First-principles data

monoclinic (P21/c) HfO2 with C on 3.12% of the anion sites and compensating vacancies on 3.12% of the O sites, stress-free, Hf32C2O60 cell
functional: r²SCAN+rVV10
monoclinic angle: 99.8 degrees
volume per cation: 34.61 Å³

P21/c Hf<sub>0.5</sub>Zr<sub>0.5</sub>O<sub>2</sub> with 12.5% of the cations replaced by Ho, charge-balanced by O vacancies at 3.12% site concentration, σ = 0, single SQS configuration, Hf<sub>14</sub>Zr<sub>14</sub>Ho<sub>4</sub>O<sub>62</sub>
functional: r²SCAN+rVV10
monoclinic angle: 98.9 degrees
volume per cation: 35.30 Å³